With r²SCAN+rVV10, we obtain for a free-standing (100) film of 3 cation layers cut from monoclinic (P21/c) Hf0.5Zr0.5O2 (Hf and Zr in alternate planes, bare) (remark: not checked against measurements; it may have no barrier to the lower form; only metastable) a diagonal component of the surface stress tensor along the 5.21 Å cell edge (tension positive) of 1.98 N/m, a surface stress ⊥ 5.21 Å cell edge (+ tensile, − compressive) of -1.51 N/m and a magnitude of the surface stress fxy (x along the 5.21 Å cell edge) of 0.09 N/m.
With r²SCAN+rVV10, we obtain for an isolated slab with 4 metal-atom layers built from bulk antipolar Pbca HfO2 in the (001) orientation (indexed on a 10.0 × 5.2 × 5.0 Å cell, bare) (remark: not checked against measurements) a diagonal component of the surface stress tensor along the 5.21 Å cell edge (tension positive) of -1.96 N/m, a surface stress ⊥ 5.21 Å cell edge (+ tensile, − compressive) of 1.53 N/m and a magnitude of the surface stress fxy (x along the 5.21 Å cell edge) of 0.00 N/m.